Calculations on silver tantalate (C2/m) (+1.6% biaxial strain in the (010) plane) with HISS yield a theoretical band gap of 3.90 eV.